Computed values

Hf2Pd3Cu4 [C2/m]
functional: r2SCAN
free-carrier plasma frequency: 3.88 eV
RMS Fermi velocity: 5.51 ×10⁵ m/s
bulk resistivity × electron mean free path: 19.3 ×10⁻¹⁶ Ω m²
smallest principal plasma frequency: 3.48 eV
largest principal plasma frequency: 4.40 eV
resistivity–mean free path product along the best axis: 15.8 ×10⁻¹⁶ Ω m²

Ra2CdRuO6 [Fm-3m]
functional: r2SCAN
free-carrier plasma frequency: 0.91 eV
RMS Fermi velocity: 1.09 ×10⁵ m/s
bulk resistivity × electron mean free path: 68.4 ×10⁻¹⁶ Ω m²

C12H16Cd5Cl2N28O2 [P-1]
functional: r2SCAN+rVV10
absolute value of eQV_zz/h at the chlorine nucleus: 14.7 MHz
maximum chlorine nuclear quadrupole resonance (NQR) frequency: 7.40 MHz

ScNi4Au [F-43m]
functional: r2SCAN
imaginary part of the interband dielectric function at 3 eV: 10
imaginary part of the interband dielectric function at 5 eV: 7.4

ZrPtAuIn [F-43m]
functional: r2SCAN
⟨V_Bader⟩(Zr): 13.4 Å3
⟨V_Bader⟩(Pt): 23.2 Å3
⟨V_Bader⟩(Au): 21.8 Å3
⟨V_Bader⟩(In): 16.4 Å3

Tl2BiAsTe4 [P2/m]
functional: HSE06
calculated min. direct gap: 0.36 eV
calculated Eg (with SOC): 0.00 eV

Ti3Pt [Pm-3n]
functional: r2SCAN
Curie-Weiss temperature θCW: 100 K

K2Hf(OH)6 [R-3]
functional: r2SCAN+rVV10
occupation n_1s per H atom: 0.3
centre of gravity of the occupied H 1s states with respect to the top of the valence band: -5.07 eV